r2SCAN+rVV10 gives the perovskite Ti3AlC (100)/AlB2-type yttrium disilicide (10-10) interface an interfacial work of separation of 4.13 J m-2, a minimum atom–atom distance between film and substrate of 2.57 angstrom and a work function difference (Ti3AlC minus YSi2) of -0.13 eV.

r2SCAN predicts that tantalum disilicide on an indium phosphide (110) substrate has an areal energy density of the interface of 1.62 J m-2.

r2SCAN+rVV10 predicts that the orthorhombic BaPd (010)/rhombohedral thallium antimony telluride (10-14) interface (remark: this method failed a lab check: work of separation) has an interfacial work of separation of 0.92 J m-2.

r2SCAN+rVV10 with HSE06 band edges gives orthorhombic Bi2GeO5 (100) with a β-In2S3 (001) overlayer a VBM of In2S3 relative to Bi2GeO5 of 1.36 eV.

r2SCAN+rVV10 predicts that Fm-3m LaSb(100) on I41/amd YPO4(110) (remark: this method failed a lab check: work of separation) has an interfacial work of separation of 0.54 J m-2.

r2SCAN+rVV10 gives the trigonal titanium disulfide (0001)/rhombohedral sodium yttrium sulfide (0001) interface an interfacial work of separation of 0.39 J m-2, a minimum atom–atom distance between film and substrate of 2.71 angstrom and an interface dipole of 2.41 eV.

r2SCAN+rVV10 gives the tetragonal tungsten disilicide (110)/β-BaO2H2 (10-1) interface a minimum atom–atom distance between film and substrate of 2.13 angstrom and an interface dipole of 2.25 eV.

r2SCAN gives NbRu on amorphous ZrO2 (remark: a learned potential made the glass; this method failed a lab check: effective work function on HfO₂) an eWF of 4.028 eV.

r2SCAN+rVV10 with HSE06 band edges predicts that In(101) on BiOCl(001) (matlockite structure) has an n-type barrier height of -0.07 eV.

r2SCAN+rVV10 predicts that the orthorhombic magnesium heptaboride (001)/monoclinic barium bismuthate (001) interface has an interfacial work of separation of 4.01 J m-2, a minimum atom–atom distance between film and substrate of 1.41 angstrom and an interface dipole of 1.99 eV.

r2SCAN+rVV10 predicts that P4/mmm MnPt(001) on Fm-3m ThSe(100) has an interfacial work of separation of 3.47 J m-2, a minimum atom–atom distance between film and substrate of 2.93 angstrom and a work function difference (MnPt minus ThSe) of 2.57 eV.

r2SCAN with HSE06 band edges predicts that dimolybdenum carbide on an AlGaAs2 (110) substrate (remark: this method failed a lab check: a barrier's change between two contacts on one III–V crystal; this method failed a lab check: a barrier's change between two nitrides or other such compounds on Si or Ge) has an n-type barrier height of 0.59 eV and a p-type barrier height of 1.15 eV.

r2SCAN+rVV10 gives the hexagonal tantalum diboride (0001)/indium monoselenide (0001) (P6_3/mmc) interface a minimum atom–atom distance between film and substrate of 2.51 angstrom and an interface dipole of -0.17 eV.

r2SCAN predicts that crystalline ScTaN2 on a hafnium oxide substrate (remark: a learned potential made the glass) has a vacuum work function of the separated metal slab of 2.356 eV and an unrelaxed work of adhesion of 2.366 J m-2.

r2SCAN+rVV10 with HSE06 band edges predicts that orthorhombic calcium bromide (110) with a fluorite calcium fluoride (110) overlayer has a VBM of CaF2 relative to CaBr2 of -0.86 eV and a CBM of CaF2 relative to CaBr2 of 2.75 eV.

r2SCAN+rVV10 predicts that the cubic LaMg (100)/monoclinic niobium diantimonide (20-1) interface has an interfacial work of separation of 2.25 J m-2, a minimum atom–atom distance between film and substrate of 3.01 angstrom and a work function difference (LaMg minus NbSb2) of -2.25 eV.